Calculated properties

Q: What does BEEF-vdW on rev-vdW-DF2 geometries give for an ordered monolayer of the amine C8H19N (R-NH2 → RNH2*, R = octyl) on bare W(110) (remark: not checked against measurements; a small difference, which magnifies errors)?
A: The reaction energy per added molecule (on going from 3.54 to 4.04 per nm², negative if favourable) is -0.4 eV and the reaction energy per added molecule (on going from 4.04 to 4.72 per nm², negative if favourable) is -1.8 eV.

Q: What does optB88-vdW//r2SCAN+rVV10 give for an inhibitor layer of butanal (bound by butanal → C4H7O* + ½ H2) on Ru (0001), bare (1.57 nm² cell) (remark: r2SCAN+rVV10 missed its lab check on layers' densities and losses)?
A: The reaction energy per added molecule (from 0 to 0.6 per nm²) is -1.27 eV, the reaction energy per added molecule (from 0.6 to 1.3 per nm²) is -1.21 eV, the reaction energy per added molecule (from 1.3 to 1.9 per nm²) is -1.35 eV, the reaction energy per added molecule (from 1.9 to 2.5 per nm²) is -1.19 eV, the reaction energy per added molecule (from 2.5 to 3.2 per nm²) is -0.98 eV and the reaction energy per added molecule (from 3.2 to 3.8 per nm²) is -0.97 eV.

Q: What does ωB97M-V//r2SCAN+rVV10 give for an inhibitor layer of dichlorodimethylsilane (bound by SiMe2Cl2 + H* → SiC2H6Cl* + HCl) on amorphous SiO2 with 4.1 OH/nm² (1.45 nm² cell) (remark: r2SCAN+rVV10 missed its lab check on layers' densities and losses; one patch of a glass that a learned potential made; the slab has a lower form; this layer may not form)?
A: The reaction energy per added molecule (from 0 to 0.7 per nm²) is -0.62 eV, the reaction energy per added molecule (from 0.7 to 1.4 per nm²) is -0.49 eV, the reaction energy per added molecule (from 1.4 to 2.1 per nm²) is -0.37 eV, the reaction energy per added molecule (from 2.1 to 2.8 per nm²) is -0.31 eV and the reaction energy per added molecule (from 2.8 to 3.4 per nm²) is 0.01 eV.

Q: What does rev-vdW-DF2 give for an ordered monolayer of the phosphonic acid C11H23O3P (R-PO(OH)2 → RPO3H* + ½ H2, R = undec-10-enyl) on bare Mo(110) (remark: not checked against measurements; a small difference, which magnifies errors)?
A: The reaction energy per added molecule (on going from 3.58 to 4.09 per nm², negative if favourable) is -4.1 eV and the reaction energy per added molecule (on going from 4.09 to 4.77 per nm², negative if favourable) is -4.6 eV.

Task: estimate the BEEF-vdW on rev-vdW-DF2 geometries result for an ordered monolayer of the phosphonic acid C8H19O3P (R-PO(OH)2 → RPO3H* + H*, R = octyl, H* on a surface anion) on bare rutile TiO2(110) (remark: not checked against measurements; sensitive to the slab's thickness; a small difference, which magnifies errors; at one density or more, protons moved, so the layer isn't quite the equation's product).
Answer: reaction energy per added molecule (on going from 2.61 to 3.49 per nm², negative if favourable) -1.6 eV

Q: What does r2SCAN+rVV10 give for an inhibitor layer of methanesulfonic acid (bound by MeSO3H + OH* → CH3SO3* + H2O) on amorphous Al2O3 with 7.2 OH/nm² (1.11 nm² cell) (remark: this method missed its lab check on layers' densities and losses; one patch of a glass that a learned potential made; the slab has a lower form)?
A: The reaction energy per added molecule (from 0 to 0.9 per nm²) is -1.38 eV, the reaction energy per added molecule (from 0.9 to 1.8 per nm²) is -1.17 eV, the reaction energy per added molecule (from 1.8 to 2.7 per nm²) is -0.71 eV, the reaction energy per added molecule (from 2.7 to 3.6 per nm²) is -0.71 eV and the reaction energy per added molecule (from 3.6 to 4.5 per nm²) is 0.20 eV.

Task: estimate the rev-vdW-DF2//r2SCAN+rVV10 result for an inhibitor layer of butanethiol (bound by BuSH + F* → C4H9S* + HF) on HfO2 (amorphous, 6.7 surface F per nm²) (1.19 nm² cell) (remark: r2SCAN+rVV10 missed its lab check on layers' densities and losses; one patch of a glass that a learned potential made; sensitive to the site; the slab has a lower form; this layer may not form).
Answer: reaction energy per added molecule (from 0 to 0.8 per nm²) 0.11 eV, reaction energy per added molecule (from 0.8 to 1.7 per nm²) 0.25 eV, reaction energy per added molecule (from 1.7 to 2.5 per nm²) 0.21 eV and reaction energy per added molecule (from 2.5 to 3.3 per nm²) 0.68 eV

Task: estimate the rev-vdW-DF2//r2SCAN+rVV10 result for an inhibitor layer of aniline (bound by aniline → C6H6N* + H*, opening a bond of the surface) on Si0.5Ge0.5(100)-2×1 surface with one hydrogen atom bonded to each end of every dimer (1.22 nm² cell) (remark: r2SCAN+rVV10 missed its lab check on layers' densities and losses; this layer may not form).
Answer: reaction energy per added molecule (from 0 to 0.8 per nm²) -0.47 eV, reaction energy per added molecule (from 0.8 to 1.6 per nm²) -0.69 eV, reaction energy per added molecule (from 1.6 to 2.4 per nm²) -0.23 eV and reaction energy per added molecule (from 2.4 to 3.3 per nm²) -0.28 eV

Q: What does rev-vdW-DF2//r2SCAN+rVV10 give for an inhibitor layer of benzaldehyde (bound by benzaldehyde → C7H5O* + ½ H2) on bare Cu(111) (1.48 nm² cell) (remark: r2SCAN+rVV10 missed its lab check on layers' densities and losses; this layer may not form)?
A: The reaction energy per added molecule (from 0 to 0.7 per nm²) is 0.10 eV, the reaction energy per added molecule (from 0.7 to 1.3 per nm²) is 0.01 eV, the reaction energy per added molecule (from 1.3 to 2 per nm²) is -0.08 eV, the reaction energy per added molecule (from 2 to 2.7 per nm²) is -0.19 eV, the reaction energy per added molecule (from 2.7 to 3.4 per nm²) is -0.30 eV and the reaction energy per added molecule (from 3.4 to 4 per nm²) is -0.43 eV.

Q: What does optB88-vdW on rev-vdW-DF2 geometries give for an ordered monolayer of the phosphonic acid C18H39O3P (R-PO(OH)2 → RPO3* + H2, R = octadecyl) on uncoated TiN(100) substrate (remark: not checked against measurements; a small difference, which magnifies errors; at one density or more, includes a rearrangement of the surface)?
A: The reaction energy per added molecule (on going from 3.74 to 4.48 per nm², negative if favourable) is -4.4 eV.

Task: estimate the ωB97M-V//r2SCAN+rVV10 result for an inhibitor layer of imidazole (bound by imidazole → C3H3N2* + H*, opening a bond of the surface) on NH2/NH-terminated amorphous Si3N4 (4.3 NH2/nm², 4.3 NH/nm²) (1.16 nm² cell) (remark: r2SCAN+rVV10 missed its lab check on layers' densities and losses; one patch of a glass that a learned potential made; sensitive to the site; the slab has a lower form; this layer may not form).
Answer: reaction energy per added molecule (from 0 to 0.9 per nm²) -1.43 eV

Q: What does r2SCAN+rVV10 give for an inhibitor layer of bis(dimethylamino)dimethylsilane (bound by SiMe2(NMe2)2 → SiC4H12N* + C2H6N*) on clean (001) surface of C54-type TiSi2 (1.57 nm² cell) (remark: this method missed its lab check on layers' densities and losses; the slab has a lower form)?
A: The reaction energy per added molecule (from 0 to 0.6 per nm²) is -2.14 eV, the reaction energy per added molecule (from 0.6 to 1.3 per nm²) is -2.04 eV and the reaction energy per added molecule (from 1.3 to 1.9 per nm²) is 0.63 eV.

Task: estimate the rev-vdW-DF2 result for an ordered monolayer of the thiol C11H24S (R-SH → RS* + H*, R = undecyl, H* on a surface anion) on pristine m-ZrO2(-111) (remark: not checked against measurements; a small difference, which magnifies errors; at one density or more, protons moved, so the layer isn't quite the equation's product).
Answer: reaction energy per added molecule (on going from 2.25 to 4.51 per nm², negative if favourable) -1.6 eV